1. Cu on Pd(100) (substrate temperature 310 K, deposition rate 0.05 ML/s): PBE barriers and bonds in kinetic Monte Carlo log10 of the island density in cm⁻² 13.29, exposed seed area fraction after 1 ML of deposition 0.507 %
2. Pd/Pd(100) (ε = −2%, T = 505 K, F = 0.5 ML/s): PBE barriers and bonds in kinetic Monte Carlo log10 of the island density in cm⁻² 12.19, exposed seed area fraction after 1 ML of deposition 5.10 %
3. Ag on Pd(100) (substrate temperature 425 K, deposition rate 100 ML/s): PBE barriers and bonds in kinetic Monte Carlo log10 of the island density in cm⁻² 12.60, exposed seed area fraction after 1 ML of deposition 7.57 %
4. Au/Pd(100) (ε = −2%, T = 370 K, F = 3 ML/s): PBE barriers and bonds in kinetic Monte Carlo log10 of the island density in cm⁻² 12.66, exposed seed area fraction after 1 ML of deposition 4.95 %